Calculated properties

diamond-cubic Ge (Fd-3m), Zr migration by the interstitial mechanism, path: the lowest for long-range travel, charge +2
functional: DFT-HSE06
remark: the same calculation in r2SCAN missed its lab check
migration volume ΔV_m = ∂E_m/∂P: 12.6 Å^3
∂E_m/∂ε_biax in the (001) plane, tensile strain positive: -74 meV/%
minimum strain derivative of the migration barrier over orientations, uniaxial stress along [110] (tensile strain positive): -49 meV/%
highest change in migration barrier per unit tensile strain over all orientations, uniaxial stress along [110]: -23 meV/%

the gas-phase reaction SiH3(NiPr2) → SiH3(NHiPr) + propene
functional: r²SCAN-D4//PBE0-D3(BJ)
remark: not checked against measurements
heat of reaction at 298 K (ΔH, negative if exothermic): 62.2 kJ/mol

substrate-free HfO₂ film with a thickness of 3 cation layers, cut parallel to the (010) plane of the polar Pca21 crystal, bulk P ∥ c, clean slab
functional: r²SCAN+rVV10
remark: not checked against measurements; it may have no barrier to the lower form; only metastable; the k-mesh can miss a band edge
electron affinity (E_vac − bulk E_C), higher-E_vac face: 3.12 eV
E_vac − E_CBM(bulk) at the face with the lower vacuum level: 2.90 eV

Ir(CH₂CHCH₂)(CO)₂ + HCl → IrH(CH₂CHCH₂)Cl(CO)₂ (gas phase, oxidative addition)
functional: ωB97X-D3(BJ)
molar activation entropy from infinitely separated reactants along the singlet reaction path at 1 bar and 298 K: -145.2 J/(mol K)
change in zero-point energy on going from the free reactants to the singlet transition state: 1.6 kJ/mol